crystal & space group & method & E$_{f}$ [eV atom⁻¹] \\
\hline
CmWN3 & Ama2 & r2SCAN meta-GGA & -1.08 \\
ScCaTlBr$_{6}$ & P$\bar{3}$1c & r2SCAN+rVV10 & -1.83 \\
MgMn2AuN & P4/mmm & r2SCAN meta-GGA & -0.57 \\
NbScCa$_{2}$O$_{6}$ & C2/m & r2SCAN meta-GGA & -3.40 \\